low-temperature 4H-strontium manganite | HSE03 (remark: not the ground state) | magnetic moment per atom 0.60 μ_B/atom